Calculated properties

1. manganese(II) fluorosulfate [No. 147]: r2SCAN+D3(BJ) atomic volume 13.8 Å3/atom
2. ordered K2.5Li0.5Sb [No. 166]: BEEF-vdW atomic volume 39.7 Å3/atom
3. Sr2AgO2Br [No. 166]: PBEsol atomic volume 22.5 Å3/atom
4. ZrScPd16 [C2/m]: SOGGA atomic volume 14.8 Å3/atom
5. Y2Zr2N3 [No. 12]: r2SCAN atomic volume 15.5 Å3/atom
6. Zn4Si3GeAs8 [No. 5]: SevenNet-l3i5 (machine-learned potential) atomic volume 22.8 Å3/atom
7. Au6CuAl2 [Fmmm]: EAM (force field) (remark: doubtful: it relaxed to a cell whose proportions differ from the given one's by over 8%) atomic volume 16.5 Å3/atom
8. Sr8Cd2In2Sn3Si [No. 42]: PET-OMAD-S (machine-learned potential) atomic volume 33.1 Å3/atom